r2SCAN+U run on MnTaMoO6 (P42nm) finished: Vzz(Mn) = -4.48 ×10²¹ V/m², ηQ(Mn) = 0.51, Mn quadrupolar coupling magnitude = 35.7 MHz, maximum manganese nuclear quadrupole resonance (NQR) frequency = 10.2 MHz, Vzz(Ta) = -23.9 ×10²¹ V/m², ηQ(Ta) = 0.91
r²SCAN run on Zr4IrPd3 (Pm) finished: dip position in the reflection spectrum = 440 nm, R at the reflectance dip = 45 %
r2SCAN+rVV10 shifted to the HSE06 gap run on AgIn3As2S2 (P-4m2) finished: long-wavelength index of refraction = 3.02, high-frequency dielectric constant = 9.14, n at 589 nm = 3.07, Δn (long-wavelength limit) = 0.062, birefringence value (Δn) at λ = 589 nm = 0.011, energy at which direct absorption first reaches 1 per micrometre = 0.71 eV
r²SCAN run on Sc2Hf2Co3 (R-3m) finished: calculated bandgap energy = 0.00 eV
r²SCAN run on ErPtSn (P-62m) finished: DOS at EF with SOC = 0.29 per eV per atom
r²SCAN run on Cu6Au8Ga (R-3) finished: DOS at EF = 0.29 per eV per atom
r²SCAN run on CoRh6Ga (C2/m) finished: atomic volume = 13.5 A^3/atom
r²SCAN run on Hf6GaSn (Pm-3) finished: magnetic polarization J = 0.051 T, spin polarization at EF = 16 %